Computed values

When Mo₄S₅Se₃ [Cm, #8] ((100) in-plane biaxial strain of -1.2%) is calculated with PET-MAD-S 1.6+D3(BJ) (machine-learned potential), the energy relative to the unstrained cell is 4.565 meV/atom and the mean in-plane stress, positive in tension is -3.267 GPa. We ran MACE-MPA-0 (machine-learned potential) on K₃TaNb₂O₉ [Amm2, #38] ((100) in-plane biaxial strain of +3%) and found that its energy relative to the unstrained cell is 9.682 meV/atom and its mean in-plane stress, positive in tension is 3.269 GPa.